Relaxed structures from a DFT study of interstitial O near the interface of amorphous ZrO2 on amorphous Al2O3

They can include metastable forms and reference structures, such as a clean host or a free molecule. Learned potentials proposed many of the starting structures, and made any amorphous part.

A periodic cell (Al52O159Zr40, charge -1, net moment 1 μB), relaxed in HSE06:
251
Lattice="11 0 0 0 11 0 0 0 23.5601" pbc="T T T"
Al 3.3 7.128 0.055
O 0.72 4.498 0.153
Zr 0.032 6.546 0.175
Zr 4.635 2.25 0.418
Zr 1.102 9.45 0.383
O 9.625 3.075 0.512
O 3.746 5.4 0.535
O 7.128 7.249 0.531
O 2.29 0.135 0.581
Zr 8.123 1.79 0.787
Zr 8.035 8.923 1.048
Zr 4.464 9.981 1.025
O 10.085 8.269 1.065
O 1.67 7.548 1.253
O 4.37 7.75 1.418
O 8.57 10.947 1.408
O 7.418 4.978 1.604
O 0.871 1.949 1.677
O 6.293 9.812 1.734
Zr 5.325 5.772 1.901
O 4.309 1.073 1.987
O 4.985 3.664 2.009
O 10.226 5.842 2.112
Zr 10.995 3.811 2.174
O 0.75 9.794 2.389
O 6.918 1.618 2.511
O 3.313 9.848 2.678
Zr 2.071 0.575 2.763
O 1.57 4.314 3.147
Zr 10.613 8.063 3.074
O 8.467 8.951 3.114
Zr 2.954 7.911 3.225
Zr 8.256 5.334 3.403
O 3.901 6.115 3.375
O 6.633 6.686 3.384
Zr 7.379 10.808 3.413
Zr 5.165 2.367 3.582
O 9.461 3.59 3.562
O 1.229 7.098 3.896
O 3.284 1.555 4.13
O 9.041 0.71 4.187
O 6.927 3.925 4.223
O 9.358 6.949 4.39
O 0.965 0.719 4.47
O 6.056 9.576 4.462
O 4.398 3.882 4.723
Zr 2.667 4.977 4.651
Zr 7.44 7.966 4.871
O 6.495 1.4 5.015
Zr 8.32 2.486 5.005
O 10.868 8.959 4.978
O 3.456 8.406 5.111
Zr 10.368 10.833 5.53
O 1.814 3.387 5.697
O 7.47 5.996 5.734
O 8.468 9.644 5.684
Zr 2.308 1.39 5.972
Zr 5.81 4.726 6.021
Zr 10.876 7.158 6.085
Zr 4.759 9.451 6.148
O 1.577 5.934 6.163
O 4.119 0.419 6.339
O 9.975 1.925 6.277
O 10.189 5.186 6.308
O 4.126 5.882 6.467
O 7.704 3.481 6.676
O 6.479 8.338 6.653
O 1.243 10.873 6.788
O 4.864 3.234 7.238
Zr 0.718 4.121 7.238
Zr 8.474 5.258 7.517
O 1.085 8.097 7.459
Zr 5.675 1.39 7.583
O 9.37 7.322 7.646
Zr 7.779 9.723 7.592
O 9.882 10.48 7.597
O 7.721 0.828 7.669
Zr 2.849 6.898 7.695
O 1.539 2.319 7.96
O 6.399 5.245 8
O 3.752 8.721 7.964
O 5.782 10.334 7.955
Zr 9.52 1.621 8.267
O 9.972 3.739 8.412
O 1.563 5.421 8.533
Zr 0.694 9.883 8.467
O 3.958 0.988 8.954
Zr 5.083 4.196 9.085
O 6.1 2.394 9.319
O 10.959 0.745 9.544
O 8.549 5.612 9.535
O 4.093 6.031 9.467
O 8.321 9.308 9.508
Zr 4.287 10.012 9.57
Zr 2.216 1.754 9.824
O 3.181 3.609 9.828
O 2.156 10.428 9.81
Zr 9.402 7.473 9.921
O 0.012 8.728 10.038
O 8.893 2.196 10.106
O 2.26 7.382 10.25
O 5.747 8.506 10.208
Zr 2.128 5.339 10.487
Zr 9.52 4.1 10.615
O 0.712 3.853 10.657
O 5.807 10.97 10.667
O 5.556 4.024 11.133
O 10.524 6.158 11.104
Zr 4.463 7.262 11.108
Zr 5.527 1.867 11.237
Zr 7.245 9.647 11.244
O 3.621 9.083 11.427
Zr 10.13 0.892 11.49
O 3.627 1.565 11.577
O 8.376 7.873 11.596
Zr 1.523 8.959 11.561
O 1.191 1.544 11.767
O 8.184 0.357 11.991
O 8.203 4.522 12.148
O 10.061 2.775 12.232
O 3.212 5.91 12.207
O 6.119 6.561 12.241
Al 6.48 4.828 12.341
O 10.956 10.152 12.286
Al 0.719 3.322 12.368
Al 10.691 6.389 12.869
Al 2.546 1.393 13.016
O 6.415 2.092 13.019
O 1.111 7.513 12.987
Al 7.513 7.356 13.151
O 6.959 9.104 13.213
O 0.456 4.88 13.27
O 2.075 3.142 13.448
O 2.15 10.489 13.37
Al 8.087 1.368 13.606
O 4.83 10.945 13.604
O 9.049 6.391 13.713
Al 2.801 6.552 13.826
O 9.842 0.78 13.858
Al 0.35 10.693 14.05
O 6.627 4.601 14.087
O 3.637 8.116 14.12
Al 8.413 4.585 14.166
O 3.686 1.544 14.4
Al 3.593 9.903 14.362
Al 5.513 1.43 14.453
O 8.694 2.856 14.474
O 4.399 5.786 14.703
O 7.072 0.493 14.838
Al 1.479 4.158 14.85
O 6.79 7.246 14.917
Al 6.842 9.724 14.882
O 0.969 1.235 14.956
Al 10.282 2.13 15.101
O 1.939 5.884 15.244
Al 4.954 7.462 15.229
Al 5.43 4.537 15.373
O 10.844 9.653 15.386
O 10.847 3.823 15.557
O 5.284 9.313 15.627
O 5.409 2.755 15.714
O 8.247 9.166 15.821
O 3.151 10.64 15.912
Al 2.492 1.373 15.953
O 8.463 5.206 15.997
O 2.441 3.275 16.099
Al 8.217 7.304 16.076
O 9.998 7.084 16.386
O 9.713 1.211 16.506
Al 9.334 10.413 16.539
Al 10.274 5.208 16.636
Al 0.082 8.457 16.674
O 4.246 7.25 16.875
Al 2.355 6.259 16.997
O 5.894 4.922 17.093
Al 4.374 10.191 17.17
Al 5.603 2.293 17.435
O 1.634 7.909 17.352
Al 7.659 4.681 17.537
O 0.771 5.509 17.536
O 5.409 0.592 17.617
O 7.317 2.853 17.64
O 7.351 7.157 17.667
O 8.064 0.001 17.817
O 2.629 1.524 17.753
Al 8.604 1.668 17.769
O 10.363 9.679 17.805
Al 2.55 3.345 17.888
Al 5.588 7.558 17.991
O 9.627 4.406 18.149
O 3.212 5.106 18.089
O 5.481 9.251 18.278
O 2.971 10.045 18.366
O 4.484 3.116 18.61
Al 4.923 4.931 18.642
Al 6.795 10.308 18.816
Al 2.124 8.653 18.883
O 1.171 3.487 19.078
Al 0.205 5.003 19.194
Al 2.7 0.521 19.323
O 7.638 5.145 19.273
O 9.198 2.066 19.352
O 5.286 6.542 19.364
Al 7.999 7.019 19.448
Al 10.697 10.372 19.399
O 0.873 0.639 19.629
O 9.709 6.933 19.7
O 7.631 8.916 19.657
Al 8.829 3.857 19.786
O 0.686 8.994 19.863
O 1.118 6.228 20.166
O 3.036 7.913 20.172
O 6.686 0.44 20.279
O 2.748 1.988 20.385
Al 0.988 2.277 20.354
O 5.338 4.424 20.475
Al 3.967 3.202 20.558
Al 0.013 7.553 20.615
O 9.479 10.799 20.576
Al 8.262 1.276 20.697
O 10.285 4.232 20.749
O 3.739 10.64 20.72
O 7.822 3.038 21.032
Al 2.694 6.299 20.999
Al 5.719 6.091 21.165
O 7.23 7.019 21.151
O 2.964 4.509 21.333
Al 5.246 0.295 21.434
Al 7.224 8.758 21.354
Al 3.947 8.898 21.364
O 5.036 2.228 21.609
O 5.636 9.388 21.72
Al 6.365 3.472 21.825
O 4.312 6.945 21.935
O 0.459 2.385 22.081
O 0.077 8.055 22.332
Al 9.51 10.631 22.318
O 8.45 1.018 22.477
Al 10.352 3.838 22.551
O 6.408 5.085 22.573
O 8.373 9.309 22.588
O 1.943 6.332 22.656
O 9.412 5.49 22.961
O 3.104 8.928 23.04
Al 2.482 4.538 23.102
O 0.034 10.942 23.096
O 5.055 0.361 23.224
O 2.758 2.768 23.437
Al 1.258 1.531 23.501
O 6.567 2.712 23.488
Al 7.743 5.703 23.537

A periodic cell (Al52O159Zr40, charge -1, net moment 1 μB), relaxed in HSE06:
251
Lattice="11 0 0 0 11 0 0 0 23.5601" pbc="T T T"
Al 3.334 7.12 0.021
O 0.76 4.49 0.112
Zr 0.09 6.527 0.14
Zr 1.152 9.434 0.341
Zr 4.67 2.275 0.444
O 9.659 3.083 0.493
O 3.782 5.396 0.502
O 7.195 7.231 0.548
O 2.349 0.132 0.555
Zr 8.161 1.825 0.829
Zr 8.112 8.885 1.044
Zr 4.485 9.98 0.952
O 10.143 8.246 1.064
O 1.748 7.542 1.165
O 4.417 7.759 1.361
O 8.575 10.962 1.436
O 7.479 4.941 1.597
O 0.886 1.918 1.655
O 6.318 9.772 1.657
Zr 5.343 5.765 1.888
O 4.399 1.102 1.999
O 5.028 3.696 2.005
O 10.313 5.821 2.07
Zr 0 3.793 2.154
O 0.854 9.723 2.356
O 7.009 1.694 2.642
O 3.404 9.889 2.631
Zr 2.085 0.555 2.737
O 1.604 4.31 3.046
Zr 3.009 7.941 3.122
Zr 10.703 7.942 3.065
O 8.439 8.937 3.12
O 3.929 6.147 3.333
Zr 7.31 10.765 3.279
Zr 8.244 5.26 3.416
O 6.624 6.619 3.39
O 9.442 3.514 3.533
Zr 5.102 2.445 3.645
O 1.362 6.968 3.718
O 3.21 1.635 4.077
O 6.927 3.967 4.327
O 9.343 6.867 4.318
O 0.913 0.685 4.419
O 8.802 0.5 4.461
O 6.164 9.649 4.529
Zr 2.521 5.134 4.584
O 4.31 4.004 4.682
Zr 7.377 7.932 4.861
O 10.973 8.905 4.857
O 3.443 8.435 5.013
Zr 8.219 2.44 5.059
O 6.256 1.605 5.191
Zr 10.396 10.748 5.514
O 1.731 3.461 5.552
Zr 2.226 1.436 5.926
O 7.374 6.022 5.861
O 8.758 9.019 5.934
Zr 5.595 4.874 6.056
O 1.331 6.05 6.136
O 4.026 0.375 6.19
O 10.019 1.968 6.2
Zr 10.479 7.246 6.185
Zr 4.62 9.399 6.236
O 9.989 5.217 6.313
O 3.964 5.978 6.477
O 6.356 8.345 6.636
O 7.852 3.332 6.833
O 1.161 10.89 6.755
Zr 0.589 4.106 7.08
O 4.746 3.29 7.187
O 7.562 0.771 7.429
Zr 5.507 1.363 7.425
O 0.814 8.175 7.471
Zr 8.37 5.196 7.619
Zr 7.672 9.704 7.569
O 9.757 10.591 7.574
Zr 2.526 6.941 7.726
O 1.554 2.35 7.789
O 9.273 7.209 7.847
O 3.571 8.73 7.978
O 5.653 10.328 7.98
Zr 9.278 1.72 8.117
O 6.31 5.169 8.062
O 10.008 3.724 8.447
O 1.64 5.146 8.419
Zr 0.558 9.956 8.445
O 3.725 0.871 8.65
Zr 4.932 4.128 9.089
O 5.736 2.295 9.3
O 8.138 9.251 9.436
O 10.875 0.938 9.479
Zr 2.111 1.64 9.642
O 4.01 5.993 9.57
Zr 4.141 10.078 9.641
O 8.569 5.586 9.661
O 1.995 10.44 9.742
O 8.35 2.347 9.781
O 1.787 7.214 9.799
O 3.046 3.506 9.98
Zr 9.285 7.513 9.989
O 10.693 9.119 10.143
O 5.602 8.563 10.262
Zr 2.022 5.243 10.423
Zr 9.276 3.856 10.547
O 5.798 0.022 10.65
O 0.396 4.155 10.918
O 5.555 4.036 11.137
Zr 4.524 7.168 11.124
O 3.515 1.107 11.201
Zr 7.176 9.698 11.227
Zr 5.396 1.886 11.315
O 3.296 8.799 11.285
O 10.664 6.857 11.375
Zr 10.466 0.432 11.47
O 8.13 7.844 11.545
Zr 1.244 8.407 11.463
O 1.171 1.682 11.71
O 8.516 0.107 11.897
O 9.79 2.418 12.013
O 2.962 6.084 12.137
O 8.248 4.636 12.179
O 6.053 6.5 12.313
Al 6.518 4.769 12.384
Al 0.322 3.295 12.49
O 0.376 9.966 12.501
Al 2.676 1.536 12.779
O 6.83 2.1 12.751
Al 10.543 6.493 13.113
Al 7.385 7.419 13.178
O 6.853 9.153 13.195
Al 8.466 1.445 13.336
O 4.308 2.203 13.278
O 1.094 7.372 13.345
O 10.538 4.757 13.416
O 5.011 0.161 13.543
O 1.771 3.195 13.529
O 2.381 10.959 13.63
O 10.194 0.799 13.801
Al 2.744 6.643 13.876
O 8.937 6.783 13.892
O 6.752 4.532 14.119
Al 8.663 4.536 14.065
Al 5.847 1.635 14.227
O 3.619 8.248 14.17
Al 0.631 10.759 14.224
Al 3.799 10.113 14.398
O 8.915 2.82 14.451
O 4.423 5.821 14.614
O 7.316 0.576 14.66
Al 6.945 9.85 14.832
O 6.722 7.273 14.935
Al 1.628 4.025 15.101
Al 10.393 2.102 15.232
Al 4.955 7.52 15.186
Al 5.475 4.562 15.318
O 2.016 5.766 15.289
O 0.994 1.224 15.37
O 10.989 9.659 15.446
O 5.323 9.482 15.536
O 5.437 2.716 15.64
O 8.321 9.172 15.739
O 0.021 3.74 15.77
O 3.488 0.039 15.914
O 8.611 5.18 15.93
Al 8.35 7.251 15.854
O 2.703 3.203 16.215
Al 2.434 1.384 16.288
O 10.119 7.067 16.365
O 9.694 1.163 16.523
Al 9.38 10.377 16.558
Al 10.378 5.213 16.665
Al 0.158 8.444 16.702
O 4.329 7.267 16.839
O 5.935 4.909 17.047
Al 2.441 6.269 17.035
Al 4.527 10.309 17.192
O 1.734 7.924 17.34
Al 5.678 2.337 17.387
Al 7.73 4.757 17.471
O 7.385 2.894 17.575
O 0.876 5.518 17.578
O 7.487 7.084 17.57
O 5.545 0.654 17.767
Al 8.593 1.641 17.764
O 10.407 9.654 17.837
O 8.105 10.959 17.82
Al 5.729 7.546 17.906
O 2.659 1.57 17.989
Al 2.699 3.395 18.03
O 9.711 4.455 18.176
O 3.314 5.162 18.161
O 5.591 9.247 18.18
O 3.054 10.091 18.316
O 4.56 3.145 18.613
Al 5.049 4.953 18.66
Al 6.844 10.319 18.833
Al 2.23 8.68 18.858
O 1.274 3.518 19.148
Al 0.26 5.009 19.221
O 7.672 5.131 19.239
O 9.207 2.068 19.333
O 5.442 6.58 19.328
Al 2.778 0.493 19.441
Al 8.056 7.011 19.413
Al 10.76 10.37 19.42
O 7.655 8.889 19.64
O 0.941 0.624 19.707
O 9.765 6.963 19.696
Al 8.875 3.862 19.761
O 0.791 9.005 19.852
O 3.137 7.902 20.122
O 1.173 6.243 20.165
O 6.77 0.418 20.319
Al 1.075 2.278 20.39
O 2.827 1.973 20.502
O 5.404 4.449 20.478
Al 4.048 3.205 20.591
Al 0.08 7.574 20.599
O 9.532 10.804 20.585
Al 8.323 1.291 20.72
O 10.327 4.238 20.739
O 3.837 10.608 20.709
Al 2.759 6.29 20.962
O 7.9 3.059 21.055
Al 5.806 6.102 21.163
O 7.325 7.005 21.161
O 3.031 4.508 21.321
Al 4.04 8.857 21.348
Al 5.33 0.293 21.448
Al 7.299 8.745 21.351
O 5.137 2.234 21.599
O 5.71 9.375 21.743
Al 6.439 3.478 21.847
O 4.378 6.947 21.905
O 0.488 2.38 22.083
O 0.133 8.073 22.317
Al 9.553 10.647 22.329
O 8.5 1.033 22.505
Al 10.387 3.837 22.53
O 6.456 5.089 22.587
O 1.994 6.323 22.609
O 8.437 9.308 22.59
O 9.457 5.489 22.943
O 3.153 8.928 22.987
Al 2.519 4.533 23.081
O 0.075 10.947 23.105
O 5.103 0.391 23.216
O 2.797 2.767 23.433
Al 1.3 1.524 23.49
O 6.615 2.717 23.518
Al 7.802 5.687 23.546

A periodic cell (Al52O159Zr40, charge -2), relaxed in HSE06:
251
Lattice="11 0 0 0 11 0 0 0 23.5601" pbc="T T T"
O 0.702 4.527 0.141
Al 3.268 7.155 0.064
Zr 0.014 6.57 0.16
Zr 4.633 2.275 0.415
Zr 1.085 9.47 0.368
O 9.606 3.112 0.522
O 3.726 5.433 0.531
O 7.091 7.273 0.537
O 2.281 0.155 0.567
Zr 8.118 1.804 0.804
O 10.06 8.284 1.044
Zr 8.015 8.953 1.048
Zr 4.444 9.999 1.027
O 1.654 7.564 1.241
O 4.352 7.782 1.41
O 8.562 10.951 1.378
O 7.406 4.999 1.602
O 0.852 1.971 1.664
O 6.271 9.836 1.744
Zr 5.309 5.804 1.891
O 4.294 1.092 1.973
O 4.978 3.691 1.988
O 10.218 5.867 2.094
Zr 10.977 3.838 2.156
O 0.734 9.793 2.368
O 6.889 1.619 2.488
Zr 2.058 0.6 2.743
O 3.294 9.87 2.677
O 1.571 4.362 3.083
Zr 10.58 8.067 3.052
O 8.437 8.948 3.1
Zr 2.915 7.935 3.224
Zr 8.225 5.326 3.408
O 3.87 6.147 3.351
O 6.594 6.672 3.395
Zr 7.312 10.8 3.442
O 9.444 3.596 3.542
Zr 5.149 2.395 3.567
O 1.189 7.095 3.883
O 9.01 0.704 4.141
O 3.26 1.607 4.086
O 6.907 3.918 4.22
O 0.946 0.707 4.429
O 9.325 6.934 4.364
O 6.017 9.53 4.469
Zr 2.641 4.993 4.615
O 4.39 3.936 4.688
Zr 7.406 7.961 4.867
O 10.822 8.951 4.95
O 6.471 1.379 4.95
Zr 8.295 2.478 4.978
O 3.392 8.378 5.111
Zr 10.32 10.83 5.493
O 1.787 3.358 5.565
O 8.42 9.647 5.643
O 7.458 5.98 5.746
Zr 2.303 1.358 5.928
Zr 5.776 4.757 6.032
Zr 10.831 7.12 6.029
O 4.123 0.336 6.187
O 9.964 1.902 6.221
O 1.552 5.918 6.153
Zr 4.694 9.362 6.219
O 10.167 5.149 6.257
O 4.151 5.892 6.535
O 7.777 3.458 6.667
O 6.459 8.293 6.654
O 1.193 10.849 6.716
Zr 0.72 4.041 7.135
O 4.861 3.222 7.163
O 1.01 8.068 7.43
O 7.619 0.801 7.537
Zr 5.567 1.31 7.522
Zr 8.507 5.245 7.511
O 9.362 7.292 7.578
Zr 7.718 9.713 7.565
O 9.818 10.498 7.576
O 1.627 2.274 7.806
Zr 2.754 6.883 7.763
O 3.702 8.675 8.015
O 5.735 10.272 7.981
O 6.452 5.167 8.057
Zr 9.388 1.635 8.189
O 10.055 3.662 8.376
O 1.784 5.086 8.442
Zr 0.66 9.854 8.368
O 3.835 0.833 8.661
Zr 5.048 4.141 9.043
O 5.832 2.294 9.285
O 8.22 9.204 9.449
O 10.938 0.874 9.476
O 8.757 5.606 9.549
O 4.121 5.975 9.569
Zr 2.205 1.579 9.661
Zr 4.236 10.064 9.734
O 2.071 10.376 9.682
O 8.454 2.327 9.807
O 1.931 7.167 9.82
O 3.183 3.435 10.021
Zr 9.379 7.513 9.956
O 10.806 9.033 10.074
O 5.688 8.545 10.309
Zr 2.13 5.208 10.447
Zr 9.377 3.853 10.537
O 5.92 0.012 10.672
O 0.51 4.074 10.811
O 5.681 4.055 11.053
O 3.62 0.905 11.182
Zr 4.614 7.137 11.158
Zr 5.444 1.901 11.298
O 10.78 6.786 11.325
O 3.382 8.779 11.311
Zr 7.278 9.66 11.261
Zr 1.324 8.403 11.438
Zr 10.52 0.458 11.48
O 1.319 1.637 11.64
O 8.294 7.809 11.563
O 8.585 0.106 11.89
O 9.955 2.44 11.979
O 8.338 4.563 12.167
O 3.067 6.052 12.161
Al 6.601 4.731 12.338
O 6.177 6.47 12.3
Al 0.54 3.223 12.415
O 0.441 9.986 12.466
O 6.885 2.058 12.703
Al 2.815 1.49 12.78
O 4.415 2.256 13.124
Al 10.72 6.384 13.056
Al 7.528 7.351 13.202
O 7.001 9.071 13.211
O 1.18 7.423 13.302
Al 8.495 1.455 13.364
O 0.228 4.749 13.385
O 1.88 2.959 13.57
O 2.444 10.951 13.659
O 10.232 0.823 13.784
O 9.052 6.438 13.777
Al 2.804 6.661 13.891
O 5.26 10.906 13.857
O 6.697 4.472 14.088
Al 5.806 1.595 14.159
Al 8.515 4.597 14.186
O 3.693 8.245 14.196
Al 0.652 10.756 14.231
O 8.997 2.908 14.365
Al 3.831 10.088 14.453
O 4.437 5.835 14.63
O 7.43 0.677 14.689
Al 6.738 10.017 14.726
Al 1.511 4.098 14.939
O 6.796 7.175 14.938
Al 10.403 2.124 15.23
Al 5.407 4.51 15.294
O 2.012 5.813 15.286
Al 5.003 7.506 15.256
O 0.946 1.161 15.435
O 10.937 9.618 15.374
O 5.37 2.675 15.621
O 8.179 9.268 15.734
O 10.971 3.777 15.779
O 5.359 9.328 15.775
O 3.479 0.029 15.952
O 8.533 5.104 16.008
Al 8.177 7.471 16.077
O 2.587 3.25 16.167
Al 2.423 1.415 16.256
O 9.941 7.121 16.427
O 9.617 1.218 16.506
Al 9.258 10.443 16.526
Al 10.284 5.218 16.697
Al 0.068 8.473 16.684
O 4.242 7.236 16.882
O 5.864 4.89 17.032
Al 2.379 6.295 17.024
O 1.646 7.954 17.336
Al 4.465 10.286 17.252
Al 5.591 2.313 17.38
Al 7.627 4.677 17.48
O 7.298 2.869 17.598
O 0.785 5.584 17.58
O 7.316 7.224 17.652
O 5.498 0.636 17.799
Al 8.547 1.664 17.78
O 10.33 9.719 17.785
O 8.046 10.994 17.86
O 2.618 1.601 17.969
Al 2.603 3.422 17.978
Al 5.562 7.618 18.002
O 9.681 4.446 18.223
O 3.222 5.165 18.158
O 2.945 10.117 18.333
O 5.425 9.282 18.408
O 4.494 3.155 18.603
Al 4.956 4.956 18.638
Al 2.126 8.703 18.863
Al 6.765 10.359 18.867
O 1.21 3.545 19.143
Al 0.206 5.034 19.224
O 7.611 5.162 19.209
O 9.161 2.096 19.346
Al 2.693 0.528 19.434
O 5.309 6.565 19.361
Al 7.97 7.051 19.431
Al 10.672 10.409 19.385
O 0.857 0.662 19.689
O 9.675 6.98 19.719
O 7.615 8.938 19.671
Al 8.826 3.897 19.779
O 0.675 9.029 19.831
O 3.029 7.944 20.15
O 1.093 6.269 20.192
O 6.697 0.458 20.348
Al 0.991 2.312 20.39
O 2.741 2.002 20.505
O 5.34 4.446 20.482
Al 3.965 3.228 20.59
Al 10.993 7.602 20.607
O 9.467 10.828 20.579
Al 8.263 1.316 20.716
O 3.741 10.645 20.736
O 10.272 4.257 20.771
O 7.827 3.087 21.042
Al 2.679 6.33 20.992
Al 5.705 6.112 21.171
O 7.222 7.024 21.152
O 2.965 4.546 21.34
Al 7.217 8.766 21.362
Al 3.95 8.894 21.368
Al 5.251 0.306 21.459
O 5.042 2.253 21.623
O 5.629 9.395 21.74
Al 6.367 3.497 21.839
O 4.295 6.975 21.922
O 0.435 2.413 22.101
O 0.074 8.101 22.323
Al 9.498 10.654 22.322
O 8.464 1.058 22.485
Al 10.327 3.862 22.559
O 6.38 5.11 22.59
O 8.365 9.328 22.584
O 1.928 6.36 22.65
O 9.387 5.523 22.961
O 3.087 8.947 23.032
Al 2.468 4.566 23.105
O 0.026 10.966 23.089
O 5.053 0.38 23.232
O 2.752 2.799 23.443
Al 1.252 1.554 23.497
O 6.572 2.731 23.491
Al 7.723 5.733 23.543
